Simulation summary

r²SCAN molecular dynamics gives the recoil ejection of NH4 from the surface of β-Si3N4(0001) with 6.0 NH2 and 6.0 NH per nm², then modified (added HCl: 2.7 per nm²) (kick along the outward normal to the group NH4 as a whole, which has no covalent bonds to the surface and whose N lies 1.01 Å below the highest atom, 1.50 nm² cell at 0 K) (remark: not checked against measurements) a residual outward E$_{trans}$ of escaped NH$_{4}$ (est., E$_{recoil}$ = 5.961 eV) of 0.15 eV and a residual outward E$_{trans}$ of escaped NH$_{4}$ (est., E$_{recoil}$ = 8.298 eV) of 2.53 eV.